Simulation summary

[HSE06-D3(BJ)//r2SCAN+rVV10 with a ωB97M-V cluster correction] Si(100)-(2×1), with one H on each dimer atom, etch step (*Si)2(*SiH)SiF + HF(g) + H2O(g) → (*Si)2SiF2 + *SiH2 + H2O(g) (HF breaking the Si-Si dimer bond, with H2O as the proton's relay; biaxially strained by -2%), 1.14 nm² cell (remark: r2SCAN+rVV10 missed its lab check on barriers): activation barrier (from the adsorbed state) = 1.14 eV, transition-state energy (relative to the separated reactants) = 0.42 eV, reverse barrier (from the adsorbed products) = 2.15 eV
[HSE06] fluorine substituting for oxygen in amorphous InGaZnO4 with a low density of 5.24 g/cm³, average of 6 substituted O sites with 2 Ga and 1 Zn neighbors (remark: a learned potential made the glass; not checked against measurements; some of its traps are shallow in r2SCAN, and may ionise in a larger cell): transition level below conduction band (+1/-1) = -0.54 eV
[PBEsol on r2SCAN+rVV10 geometries] isolated slab with 8 metal-atom layers built from bulk P21/c Hf0.5Zr0.5O2 in the (-111) orientation, Hf and Zr on alternating planes, each surface covered with 4 H2O per 44 Å² cell (remark: not checked against measurements; some molecules are loosely bound and turn easily; sensitive to the arrangement of H): magnitude of the difference between its faces' vacuum levels = 0.03 eV
[ωB97M-V/SMD//B3LYP-D4] the third transition state in the aqueous cleavage of the B-N bond of B(OH)2-NHSiH3 (a cluster model of SiBN) by water, 3 further explicit waters, in pure water, associative path; at this point: B-N breaks: B-N Wiberg bond order (bond to the leaving group) = 0.26, intrinsic atomic orbital charge on the central B = 0.92 e, intrinsic atomic orbital charge on the leaving N = -0.94 e
[r2SCAN + transition-state theory] H_i defect in amorphous In-Ga oxide, cation ratio In:Ga = 1:5, average over sites (remark: a learned potential made the glass; not checked against measurements; in r2SCAN it would probably ionise first at some sites): log10 of the lowest-barrier hop's rate per second (charge -1, H moves among the metals, at 100 °C) = 2.5, log10 of the lowest-barrier hop's rate per second (charge -1, H moves among the metals, at 250 °C) = 5.5, log10 of the lowest-barrier hop's rate per second (charge -1, H moves among the metals, at 400 °C) = 7.2
[r2SCAN-D4//ωB97X-D3(BJ)] gas-phase ligand exchange Rh(CH2CHCHCH2)Cp + Al(CH3)3 → Rh(CH2CHCHCH2)(CH3) + Al(CH3)2Cp (remark: not checked against measurements): reaction enthalpy at 298 K = 182.8 kJ/mol
[rev-vdW-DF2//r2SCAN+rVV10] H/O/TiN(111) with a full O layer on the next-layer N sites and an H:O ratio of 1:3, H sitting on O, reaction Ru(tmm)(CO)3 → Ru(tmm)(CO)2* + CO (Ru(tmm)(CO)3 = tricarbonyl(trimethylenemethane)ruthenium) at a full inhibitor layer of trimethoxy(propyl)silane (bound by Si(nPr)(OMe)3 + H* → SiC5H13O2* + CH4O; 1.8 per nm²), slab cell with a surface area of 1.62 nm² (remark: not checked against measurements): reaction energy (from the separated reactants to the adsorbed products) = 1.87 eV
[DD-RSH-CAM] silicon carbodiimide nitride (space group Aea2), boron replacing nitrogen (B(N)), Wyckoff 8b site, 1-fold coordinated by C, mean neighbour distance 1.21 Å: highest stable charge = 2 e
[optB88-vdW//rev-vdW-DF2] O-transfer step from adsorbed HCHO to the Ir(111) surface, HCHO* → CH2* + O* (remark: not checked against measurements): reaction energy (each species adsorbed separately) = -0.15 eV
[PBE0-D3(BJ)//ωB97X-D3(BJ)] gas-phase ion-pair dissociation e⁻ + MoOI2 → MoI2⁺ + O⁻ + e⁻ (remark: not checked against measurements): thermochemical threshold energy at 0 K = 13.11 eV
[RPBE-D3//r2SCAN+rVV10] atomic Cl adsorbed on fluorinated wurtzite ZnO(10-10), with 11.9 F per nm², coverage of 0.75 × 10¹⁴ cm⁻² (remark: not checked against measurements; the gap nearly closes, so it's sensitive to the cell and method; the surface is metastable, as it has a lower form; a bond of the surface opens): adsorption energy (negative if bound) = -0.99 eV, adsorption energy (against half a free Cl2 molecule) = 0.31 eV
[r2SCAN + SOC] Al2Ge2Y (space group P-3m1), cell and coordinates from the r²SCAN meta-GGA: mean Fermi velocity = 8.45 ×10⁵ m/s
[r2SCAN] vacancy-compensated Sr-doped ZrO2 (monoclinic, P21/c) with 9.38% Sr on cation sites and 4.69% vacancies on O sites, cell and ions relaxed to zero stress, single Zr29Sr3O61 SQS cell (remark: not checked against measurements): mean optical permittivity = 4.64
[transition-state theory on ωB97M-V//r2SCAN+rVV10] amorphous Ta2O5 with 4.7 OH per nm², reaction [C2H5O]* + HfCl4 → Cl* + [C2H5O]HfCl3 at a full inhibitor layer of ethanol (bound by EtOH + OH* → C2H5O* + H2O; 4.7 per nm²), 1.27 nm² cell, gas at 10 Pa (remark: not checked against measurements; in the adsorbed product the ligand only bridges to the surface; one patch of a glass that a learned potential made; the slab has a lower form; with estimated vibrations): Arrhenius activation energy of desorption of the gaseous product (250 °C) = 1.41 eV, log10 of the rate constant of desorption of the gaseous product in s⁻¹ (250 °C) = 5.7
[r2SCAN+rVV10] monoclinic (P21/c) ZrO2 with Al on 12.5% of the cation sites and compensating vacancies on 3.12% of the O sites, with the dopants filling adjacent cation planes in turn, normal to the polar phase's a axis, stress-free, Zr28Al4O62 cell (remark: not checked against measurements): shortest edge of the pseudocubic cell = 5.122 Å, middle edge of the pseudocubic cell = 5.158 Å, longest edge of the pseudocubic cell = 5.243 Å
[transition-state theory on r2SCAN+rVV10] methylated amorphous SiO2 (a model of SiOCH), with 2.8 Si-CH3 and 1.4 OH per nm², reaction iPrOH → OiPr* + H* (by O-H scission, opening one of the surface's Si-O bonds; iPrOH = isopropanol), 1.45 nm² cell, gas at 10 Pa (remark: this method missed its lab check on sticking probabilities; one patch of a glass that a learned potential made; the product can fall back, so it assumes a further step that takes 1 s; the slab may have a lower form; with estimated vibrations): log10 of the net rate per site in s⁻¹, ignoring competing reactions (150 °C) = -12.9, log10 of the net rate per site in s⁻¹, ignoring competing reactions (250 °C) = -13.2, log10 of the net rate per site in s⁻¹, ignoring competing reactions (350 °C) = -13.4, log10 of the net rate per site in s⁻¹, ignoring competing reactions (450 °C) = -13.5
[transition-state theory on HSE06-D3(BJ)//r2SCAN+rVV10] a-Al2O3 (7.2 OH/nm²), reaction [CH3O3S]* + MoCl5 → Cl* + [CH3O3S]MoCl4 at a full inhibitor layer of methanesulfonic acid (bound by MeSO3H + OH* → CH3SO3* + H2O; 3.6 per nm²), in-plane cell area 1.11 nm², pressure of the gas 10 Pa (remark: not checked against measurements; in the adsorbed product the ligand only bridges to the surface; one patch of a glass that a learned potential made; the slab has a lower form; with estimated vibrations): Arrhenius activation energy of desorption of the gaseous product (400 °C) = 1.55 eV, log10 of the rate constant of desorption of the gaseous product in s⁻¹ (400 °C) = 9.1
[ωB97M-V//r2SCAN+rVV10] SF6 adsorbed on bare monoclinic ZrO2(-111), coverage 0.75 per nm², intact (remark: not checked against measurements): adsorption energy (negative if bound) = -0.43 eV
[HSE06 at r2SCAN's lattice] 4H-carborundum, carbon–hydrogen defect pair (C(Si)–H(i)), 4H polytype, charge state -1, point group Cs: bond length C-H (at the defect) = 1.097 Å
[PBEsol] the Σ39 (752)[-111] symmetric tilt grain boundary in fcc Rh (remark: not checked against measurements): work of separation = 4.11 J/m²
[LAK on r2SCAN geometries] amorphous In-Ga-Zn oxide (In:Ga:Zn = 2:2:1), O atom (bonded to 2 In and 1 Ga; 2.72 Å from the defect) at interstitial H (charge -1; as H on metal; nearest metals In at 1.9 Å, In at 2.0 Å, Ga at 2.8 Å, Ga at 3.0 Å and In at 3.3 Å) (remark: such values missed their lab check; a learned potential made the glass; usually not the lowest form at this charge): quadrupole coupling C_Q of ¹⁷O = 5.78 MHz
[r2SCAN+rVV10] vacancy-compensated Mg-doped Hf0.5Zr0.5O2 (monoclinic, P21/c) with 3.12% Mg on cation sites and 1.56% vacancies on O sites, in-plane cell vectors of the polar phase's (111) plane scaled by +3% biaxial strain, own orientation of lowest energy, one special quasi-random Zr16Hf15MgO63 cell: effective coordination number of Mg = 5.8, mean bond length of Mg = 2.127 Å, effective coordination number of Hf = 6.7, mean bond length of Hf = 2.128 Å, effective coordination number of Zr = 6.6, mean bond length of Zr = 2.140 Å
[PBEsol] wurtzite Al0.75Sc0.25N with Y on 8.33% of the cation sites, (0001) film at -2% biaxial strain, one quasi-random Al32Sc12Y4N48 cell, uniform polarization reversal through the layered hexagonal structure (remark: the same calculation in r2SCAN+rVV10 missed its lab check; real films switch at far lower fields): intrinsic coercive field from the path's steepest slope (forward) = 30.7 MV/cm, intrinsic coercive field from the path's steepest slope (backward) = 29.6 MV/cm
[transition-state theory on rev-vdW-DF2//r2SCAN+rVV10] pristine W(110), reaction MoCl5 → MoCl4* + Cl* at a full inhibitor layer of benzaldehyde (bound by benzaldehyde → C7H5O* + ½ H2; 2.0 per nm²), less one molecule per cell,, in-plane cell area 1.48 nm², pressure of the gas 10 Pa (remark: not checked against measurements; its electronic state is in doubt; the product can fall back, so it assumes a further step that takes 1 s; with estimated vibrations): log10 of the net rate per site in s⁻¹, ignoring competing reactions (250 °C) = 0.1, log10 of the net rate per site in s⁻¹, ignoring competing reactions (400 °C) = 0.3, log10 of the net rate per site in s⁻¹, ignoring competing reactions (550 °C) = 0.4
[harmonic transition-state theory on r2SCAN+rVV10//rev-vdW-DF2] the reaction WBr5* + Si* → WBr4* + SiBr* on Si-terminated tetragonal WSi2(112) (remark: the same calculation in rev-vdW-DF2 missed its lab check on barriers; further bonds break past the saddle): log10 of the forward rate constant in s⁻¹ (200 °C, per site at unit coverages) = 3.6, log10 of the forward rate constant in s⁻¹ (300 °C, per site at unit coverages) = 5.1, log10 of the forward rate constant in s⁻¹ (400 °C, per site at unit coverages) = 6.2
[r2SCAN+rVV10] otherwise bare Si(001)-2×1 with a single-atomic-layer Ge termination, reaction SiH2CH3* → SiH2* + CH3* (decomposition of an adsorbed fragment; the group's CH3 moves to a surface Ge atom that is two bonds from its site, and its Si atom bonds to a surface Ge atom that is two bonds from its site) at the two atoms of one dimer (Ge-SiH2CH3 and Ge-H), lateral cell area of 2.36 nm² (remark: not checked against measurements; a state with two lone dangling bonds may have a lower, spin-polarized form): reaction energy = 0.12 eV
[transition-state theory on optB88-vdW//r2SCAN+rVV10 (no better than guessing on published processes)] bare W(110) vs. AlN(0001) with θ(NH2) = 0.75 and θ(NH3) = 0.25 per top Al atom, initial uptake of tetrakis(dimethylamido)hafnium after the inhibitor butanal (100 Pa; a full layer wherever it stays), precursor partial pressure 10 Pa (remark: r2SCAN+rVV10 missed its lab check on sticking probabilities; first steps on ideal surfaces, not a film's selectivity; this approach missed its lab check on selectivity; uptake on AlN is rough; uptake on W(110) may be too high): log10 of the uptake rate on W(110) over that on AlN (150 °C) = -9.0, log10 of the uptake rate on W(110) over that on AlN (250 °C) = -7.8, log10 of the uptake rate on W(110) over that on AlN (350 °C) = -6.9
[HSE06] indium monoantimonide, iron at an interstitial site (Fe(i)) (remark: a lower state may be missing; a charge may not be stable; a further charge may be stable; this method missed its lab check): highest stable charge = 2 e
[HSE06 on r2SCAN geometries] amorphous In-Ga oxide (In:Ga = 1:2), O atom (bonded to 3 Ga; to 1 In and 2 Ga without the defect; 2.38 Å from the defect) at an O vacancy holding two H (charge +2; as one H on metal and a hydroxyl; the missing O was bonded to 4 Ga; nearest metals Ga at 1.8 Å, Ga at 2.0 Å, Ga at 2.2 Å, Ga at 2.2 Å and Ga at 3.3 Å) (remark: such values missed their lab check; a learned potential made the glass): quadrupole coupling C_Q of ¹⁷O = -3.59 MHz
[r2SCAN] amorphous multicomponent oxide with In, Ga and Zn cations in a mole ratio of 3:1:2, O atom (bonded to 3 In and 1 Zn; 2.95 Å from the defect) at an O vacancy (charge +2; the missing O was bonded to 2 In and 2 Zn; nearest metals Zn at 1.9 Å, In at 2.2 Å, In at 2.3 Å, Zn at 2.5 Å and In at 3.6 Å) (remark: not checked against measurements; a learned potential made the glass; without the cell's charged background, about 0.2 eV higher per unit of positive charge; with the core hole its sign may differ): initial-state O 1s binding-energy shift (relative to its element's mean in the defect-free film) = 0.15 eV, initial-state O 1s binding-energy shift (relative to the same atom without the defect) = 0.34 eV
[r2SCAN+rVV10] vacancy-compensated Er-doped Hf0.5Zr0.5O2 (monoclinic, P21/c) with 12.5% Er on cation sites and 3.12% vacancies on O sites, cell and ions relaxed to zero stress, single Hf14Zr14Er4O62 SQS cell (remark: not checked against measurements): energy relative to the polar Pca21 phase = -14.9 meV per formula unit
[HSE06-D3(BJ)//r2SCAN+rVV10] amorphous HfF4, reaction Hf* + F* + CH4(g) → Hf(CH3)* + HF(g) at a top Hf atom (originally bonded to 6 F), 1.39 nm² cell (remark: not checked against measurements; one site of one small amorphous model): reaction energy of the ligand's uptake = 2.22 eV